DFT results

r²SCAN run on NiPt (001) surface in P4/mmm, slab: large finished: H2O adsorption energy (r2SCAN) = -0.41 eV
HSE06+D3 run on gold(I) bromide (AuBr) in P3_221 finished: magnetization M = 0.0 μB per atom
r²SCAN run on iridium diboride (IrB2) in Pmmn, (110)-oriented surface finished: WF = 4.9 eV
r²SCAN run on Mo4CoIr3 in Pmm2 finished: maximum atomic magnetic moment μ_max = 1.18 Bohr magnetons, magnetisation μ0M = 0.00 T, modulus of the electron spin polarization P(EF) = 0.00 %, FM stabilisation energy against the most favourable competing order = -12 meV per magnetic atom